Calculated properties

Sr4Cu4SOSe2F4 (space group I4mm) by SevenNet-l3i5 (machine-learned potential) (remark: doubtful: the cell and its end members may not have kept one structure) → mixing energy relative to Sr2Cu2SSeF2 and Sr2Cu2OSeF2 in the P4mm structure 0.466 meV atom⁻¹